Computed values

We ran r²SCAN on Mo6Ru3PtN2 (space group P-6m2) and found that its net spin moment is 0.00 Bohr magnetons per atom. We ran r²SCAN on a TiCo6Al(110) slab (space group No. 225) and found that its work function φ is 4.43 eV. When V3RuPd4 (space group No. 47) is calculated with r²SCAN, the maximum local magnetic moment is 1.66 μ_B, the magnetization is 0.00 T, the abs(P(EF)) is 0.00 % and the energy by which FM order is favored over the best competing order is -47 meV per magnetic atom. We ran r²SCAN+D4 on a ZnHPTeO6(100) slab (space group No. 4) and found that its surface energy is 0.46 J/m². When a NiIrGe2(111) slab (space group No. 11) (no spin) is calculated with r²SCAN+rVV10, the work function φ is 4.94 eV. When W3MoZn4Al8 (space group No. 11) is calculated with r²SCAN+D4, the formation energy per atom is -0.17 eV atom⁻¹. We ran HSE06 with spin-orbit coupling on Li2TaNbO4 (space group Pmma) and found that its calculated bandgap is 2.40 eV. When K7SmIrTa7O24 (space group No. 1) is calculated with r²SCANh (remark: 4f moments left out; the magnetic order is undecided), the net spin moment is 0.05 Bohr magnetons per atom. When the (010) surface of CoIrN4I3 (space group Cmmm) is calculated with PET-MAD, on structures that it relaxed and DFT didn't (remark: on (010), next to Co), the dissociative adsorption barrier of gas-phase H2 (MLIP, on MLIP-relaxed structures) is 0.67 eV, the energy barrier for H2(ads) dissociation from a machine learning force field (MLFF), with structures optimised by the same model is 0.73 eV, the MLIP transition-state energy for H2 dissociation on MLIP-relaxed structures is 0.67 eV and the machine-learned force field (MLFF) energy of side-by-side H2 dissociation products at MLFF-optimized geometries is 0.42 eV. When CoGa5O9 (space group No. 147) is calculated with r²SCAN, the calculated bandgap is 2.22 eV. We ran r²SCAN+rVV10 on BaNd2S4 (space group No. 62) and found that its formation energy per atom is -2.45 eV atom⁻¹. When Mg30HgZnSe32 (space group No. 221) is calculated with HSE06, the calculated bandgap is 1.70 eV. When Hf3CoIrCuInSb2 (space group P3m1) is calculated with r²SCAN, the calculated bandgap is 0.70 eV. When orthorhombic SrHfO3 (space group No. 62) (gap: HSE06) is calculated with the Bethe-Salpeter equation (on r²SCAN's bands), the Bethe-Salpeter binding energy Eb of the first singlet exciton is 0.541 eV, the energy of the first bright exciton relative to the lowest singlet exciton is 69 meV, the energy spacing from the lowest singlet exciton (S1) to the first nondark one is 69 meV, the first bright exciton's total oscillator strength is 0.81 per nm³, the oscillator strength of the first bright exciton along its strongest polarization direction is 2.4 per nm³ and the ΔEST is 23.0 meV. When Ac2TeSe2 (space group I-42d) is calculated with r²SCAN, the ρ_calc is 7.38 g cm⁻³, the energy above the lowest-energy combination of other phases is 21 meV/atom and the cohesion energy is 5.08 eV atom⁻¹. We ran r²SCAN+rVV10 on an ordered In0.875Al0.125As(311) slab (space group No. 216) and found that its surface energy is 0.87 J/m². We ran r²SCAN on a TiTaB3(101) slab (space group No. 63) and found that its work function φ is 4.26 eV. We ran r²SCAN on Mg9PdSi10P20 (space group No. 1) and found that its net spin moment is 0.00 Bohr magnetons per atom. When Y5Ni10Al2 (space group No. 44) is calculated with r²SCAN, the formation energy per atom is -0.42 eV atom⁻¹. When Mn2FeCo3Si2 (space group No. 224) is calculated with r²SCAN, the net spin moment is 1.12 Bohr magnetons per atom. When Sr2PtO4 (space group No. 189) is calculated with r²SCAN, the ρ_calc is 7.48 g cm⁻³, the energy above the lowest-energy combination of other phases is 78 meV/atom and the cohesion energy is 4.99 eV atom⁻¹. We ran r²SCAN+rVV10 on the (211) surface of BiIn3Te2 (space group I4/mmm) and found that its surface energy is 0.51 J/m². When WCo6Ga (space group No. 225) is calculated with r²SCAN, the maximum local magnetic moment is 1.48 μ_B, the magnetization is 0.00 T, the abs(P(EF)) is 0.00 % and the energy by which FM order is favored over the best competing order is -19 meV per magnetic atom. When YAl3O6 (space group No. 15) is calculated with r²SCAN, the formation energy per atom is -3.45 eV atom⁻¹.